Simulation summary

r²SCAN gives Sr4Ir3C5 [C2/m] a bulk modulus B_0 of 84 GPa. r²SCAN gives Nb4CuP [P4/mcc] a bulk modulus B_0 of 198 GPa. r²SCAN gives Hg2Ta2O7 pyrochlore a bulk modulus B_0 of 177 GPa. r²SCAN predicts that La2Pt4AlSi3 [P-4m2] has a bulk modulus B_0 of 148 GPa. r²SCAN predicts that K2HfF6 [Fm-3m] has a bulk modulus B_0 of 18 GPa. r²SCAN gives Sc4GeTeSe2 [P2/m] a bulk modulus B_0 of 78 GPa. r2SCAN+rVV10 gives SrCa3Se4 [P4/mmm] a bulk modulus B_0 of 52 GPa. r²SCAN predicts that YHfAg6 [Pmm2] has a bulk modulus B_0 of 103 GPa.